DFT results

Q: What does r2SCAN+rVV10 with HSE06 band edges give for the NaCl (100)/AlInP2 (112) [zincblende (110)] heterointerface, lattice match 3?
A: The ΔE_v (film relative to the substrate) is -3.57 eV and the ΔE_c (film relative to the substrate) is 0.928 eV.